DFT results

Calculations on Au replacing Ti in antiferrodistortive strontium titanate (-2 charge state, S = 1/2, symmetry close to C1) with r²SCAN on HSE06 geometries (remark: this charge is never the stable one; some of the distortion may be the host's own) yield a net spin on all the Au atoms of 0.52 electrons, a net spin on all the O atoms of 0.38 electrons, a net spin on all the Sr atoms of -0.01 electrons and a net spin on all the Ti atoms of 0.12 electrons.